{"compound": "Ti4NbMn5", "space_group": "P4/mmm", "method": "r2SCAN meta-GGA", "average volume per atom [Å^3/atom]": 13.9}
{"compound": "RbHg2", "space_group": "Imma", "method": "r2SCAN meta-GGA", "volume-normalized absorption cross section of a small nanosphere in water (400–700 nm) [μm²/μm³]": 12, "volume-normalized absorption cross section of a small nanosphere in water (700–1350 nm) [μm²/μm³]": 22}
{"compound": "CsLiCd3O4", "space_group": "Cm", "method": "r2SCAN with spin–orbit coupling", "spin splitting of the valence band [meV]": 2, "magnitude of the conduction-band spin splitting [meV]": 0.00}
{"compound": "CuScS2", "space_group": "Pnma", "method": "r2SCAN meta-GGA", "convex hull distance ΔE_hull [meV per atom]": 12, "E_coh per atom [eV per atom]": 4.94, "density [g cm⁻³]": 3.94}